Q: What does HSE06+D3(BJ) give for monoclinic H2HgF4 (#12)?
A: The calculated minimum direct band gap is 5.106 eV.